Simulation summary

[DFT-r2SCAN] Cu2ZnSnSeTe3 [No. 8], +3% biaxial strain in the (001) plane, other dimensions held: calculated band gap = 0.00 eV